Computed values

According to mBEEF, intermetallic IrSnPb in P4/mmm (SL with (m, n) = (2, 2)) has a volume of 22.3 Å³ per atom. According to r2SCAN+D3(BJ), Ca2VO3 (calcium vanadium oxide) in P-3m1 (remark: not the ground state) has a largest spin moment on one atom of 2.400 μB.